Crystal & Space group & Functional & Site-resolved spin magnetic moment of Gd [μB] \\
\hline
Gd₅Si₃ & P6₃/mcm, No. 193 & r2SCANh & 7.34 \\
scheelite-type lithium gadolinium fluoride & - & LAK & 6.92 \\
Ba2GdNbO6 & I4/m & PBE+D3 & 6.77 \\
GdSi & Pnma & LAK & 7.15 \\